DFT results

monoclinic Au3HSe2O8 (space group C2/m, no. 12) was studied in r2SCAN meta-GGA, where its bulk modulus equals 27 GPa.
monoclinic BaSc2Se4 (space group P2/m, no. 10) was studied in r2SCAN meta-GGA, where its density equals 4.43 g/cm³, its energy above competing phases equals 44 meV/atom and its cohesive energy equals 4.97 eV/atom.
alpha-diarsenic tritelluride was studied in HSE06 hybrid DFT, where its computed band gap equals 0.76 eV. Experimentally, it has a band gap of 1.0 eV (298 K).
Within r2SCAN+U+rVV10, V2MoO7 (space group P-1) is found to have a largest atomic moment of 0.80 μB, a magnetisation of 0.00 T and a lead of parallel spins over the best other order of -3 meV per magnetic atom.